crystal; method; remark; result
HgI₂/GaSe heterobilayer; r2SCAN+rVV10; -; "E_bind 9.32 meV/Å²; van der Waals gap 3.628 Å; interface dipole (ID) 0.044 eV"
MoTeS/PtS₂ heterobilayer; r2SCAN+rVV10; -; "E_bind 16.22 meV/Å²; van der Waals gap 3.324 Å; interface dipole (ID) 0.042 eV"
PtTe₂/HfSeS heterobilayer; r2SCAN+rVV10; unreliable, as it has next to no gap; "E_bind 14.07 meV/Å²; van der Waals gap 3.542 Å; interface dipole (ID) -0.183 eV"
BiOI/HfS₂ heterobilayer; r2SCAN+rVV10; -; "E_bind 12.43 meV/Å²; van der Waals gap 3.547 Å; interface dipole (ID) -0.086 eV"
PtSeS/WSTe heterobilayer; r2SCAN+rVV10; unreliable, as it has next to no gap; "E_bind 16.94 meV/Å²; van der Waals gap 3.61 Å; interface dipole (ID) 0.576 eV"
PtSTe/WTe₂ heterobilayer; r2SCAN+rVV10; -; "E_bind 15.72 meV/Å²; van der Waals gap 3.885 Å; interface dipole (ID) 0.019 eV"
GaS/ZrSe₂ heterobilayer; r2SCAN+rVV10; -; "E_bind 13.13 meV/Å²; van der Waals gap 3.469 Å; interface dipole (ID) -0.091 eV"
MoSi₂N₄/Mo₀.₇₅W₀.₂₅Te₂ heterobilayer; r2SCAN+rVV10; -; "E_bind 18.37 meV/Å²; van der Waals gap 3.607 Å; interface dipole (ID) -0.149 eV"
GaS/WTe₂ heterobilayer; r2SCAN+rVV10; -; "E_bind 14.60 meV/Å²; van der Waals gap 3.728 Å; interface dipole (ID) -0.013 eV"
SbI₃/ZrS₂ heterobilayer; r2SCAN+rVV10; -; "E_bind 11.18 meV/Å²; van der Waals gap 3.523 Å; interface dipole (ID) -0.112 eV"
WSi₂N₄/GaSe heterobilayer; r2SCAN+rVV10; -; "E_bind 16.10 meV/Å²; van der Waals gap 3.427 Å; interface dipole (ID) -0.109 eV"
MoSe₂/BiClTe heterobilayer; r2SCAN+rVV10; -; "E_bind 13.81 meV/Å²; van der Waals gap 3.657 Å"
PdSe2 on MoSe2; r2SCAN+rVV10; -; "E_bind 16.15 meV/Å²; van der Waals gap 3.354 Å; interface dipole (ID) 0.029 eV"
GeH on SiH; r2SCAN+rVV10; -; "E_bind 5.35 meV/Å²; van der Waals gap 1.964 Å; interface dipole (ID) 0.025 eV"
HfSe₃/BiOBr heterobilayer; r2SCAN+rVV10; -; "E_bind 13.23 meV/Å²; van der Waals gap 3.518 Å"
WTeS/Mo₀.₅W₀.₅Te₂ heterobilayer; r2SCAN+rVV10; -; "E_bind 17.80 meV/Å²; van der Waals gap 3.603 Å; interface dipole (ID) 0.133 eV"